{"formula": "near-interface O vacancy in a-Al2O3/β-Ga2O3(-201)", "case": "at a depth of 4.4 Å in amorphous Al2O3 from interface 2, 3-fold coordinated by Al", "xc": "TASK", "remark": "one site in one model; a nearby site is lower; a lower state of another sort isn't counted; a lower structure may be missing; the same calculation in HSE06 missed its lab check", "defect transition energy (+2/+1) measured upward from the top of the β-Ga2O3 valence band [eV]": 3.57}